interstitial F at the Σ5 (310)[001] symmetric tilt grain boundary in CsCl-type RuAl, 1.18 solute atoms per nm² by DFT-PBEsol (remark: not checked against measurements) => lowest segregation energy relative to the same kind of site in bulk RuAl (negative if bound) -2.66 eV